Simulation summary

Ru [P63/mmc], Si-C pair (Si on Ru's site and interstitial C), 96-site supercell, 3.37 Å apart, sharing 3 host neighbours, C beside 6 Ru by RPBE on rescaled r²SCAN geometries (remark: not checked against measurements; the interaction reaches far, so further shells and periodic images may matter) -> binding energy (positive for attraction) 0.100 eV
Mo [Im-3m], interstitial H paired with W substituting for Mo, 108-site supercell, pair distance 4.80 Å, no shared host neighbors, H coordinated to 4 Mo by RPBE on rescaled r²SCAN geometries (remark: not checked against measurements) -> binding energy (positive for attraction) 0.003 eV
NiSi [Pnma], As-H pair (As on Si's site and interstitial H), MnP type structure, 96-site supercell, 3.77 Å apart, sharing 1 host neighbour, H beside 3 Ni and 2 Si by PBEsol on rescaled r²SCAN geometries (remark: not checked against measurements) -> binding energy (positive for attraction) -0.011 eV